formula & symmetry & theory & volume [Å³/atom] \\
\hline
ZnGe3O7 & P-1 & r²SCAN & 9.6 \\
hexagonal PtBaSb & No. 187 & r²SCAN+rVV10 & 29.3 \\
monoclinic Zn$_3$BiO$_3$F$_5$ & No. 10 & r²SCAN+rVV10 & 11.9 \\
tetragonal TaTi$_3$O$_3$N & No. 99 & r²SCAN & 11.7 \\